Computed values

[HSE06 ΔSCF on r²SCAN+rVV10 geometries] β-Si3N4 (0001) with surface densities of 6.0 nm⁻² for OH and 6.0 nm⁻² for NH, Cl atom (bonded to Si; accepting 2 H bonds from O) of intact adsorbed Si2Cl6, 0.67 nm⁻² coverage (remark: not checked against measurements; the surface is metastable, as it has a lower form; partly dissociated, with a bond stretched by over 18%; a bond of the surface opens): core-level Cl 2p3/2 binding-energy shift (relative to Cl bonded to Si in gaseous Si2Cl6) = -2.74 eV
[PBEsol ΔSCF on r²SCAN+rVV10 geometries] hydroxylated (0001) slab of wurtzite ZnO (bridging OH: 5.6 nm⁻²), Cl atom (bonded to Zn of the surface) of the adsorbed product of the step O-SnCl3* + H2O → O-SnCl2(OH)* + HCl (earlier: SnCl4 binds at O-H and loses Cl as HCl), 0.92 nm⁻² coverage (remark: not checked against measurements; the slab has an unscreened polarization field; the product may have lower forms): core-level Cl 2p3/2 binding-energy shift (relative to Cl bonded to Sn in gaseous SnCl4) = -4.77 eV